optB88-vdW//rev-vdW-DF2 gives Ru(10-15) with adsorbed CH3C(O)CCHC(CCH)CH(C)CH2 (remark: the same calculation in rev-vdW-DF2 missed its lab check) a formation energy referenced to gas-phase CH4, H2O and H2 of 8.98 eV.
HISS predicts that the F_O defect in a-In-Ga-Zn-O with a cation ratio of In:Ga:Zn = 2:1:3 (nearest neighbors of the original O atom: Ga (1.86 Å), Zn (1.99 Å), Zn (2.07 Å), In (2.24 Å), EF = EC, vs. ½F2 and ½O2) (remark: a learned potential made the glass; not checked against measurements; one site in one model) has an energy of formation for charge state +1 of 0.19 eV and an energy of formation for charge state -1 of 0.77 eV.
HISS gives chlorine interstitial (Cl_i) in a-In-Ga-Zn-O with In:Ga:Zn = 1:1:4 (three-coordinate chloride site when q = -1, r(Zn–Cl) = 2.39, 2.46 and 2.66 Å, EC − EF = 0, ½Cl2 reference state) (remark: a learned potential made the glass; not checked against measurements; one site in one model) an energy of formation for charge state -1 of -1.44 eV.
r2SCAN+rVV10//rev-vdW-DF2 predicts that SiH2CH3 adspecies on the Si termination of NbSi2(10-12) (remark: the same calculation in rev-vdW-DF2 missed its lab check) has a formation energy referenced to gas-phase CH4, SiH4 and H2 of -0.88 eV.